First-principles data

compound & symmetry & functional & real part of the dielectric function at 633 nm & imaginary permittivity ε″ at 633 nm \\
\hline
NbCo4Ga3 & R-3m, rhombohedral & r2SCAN & 11 & 24 \\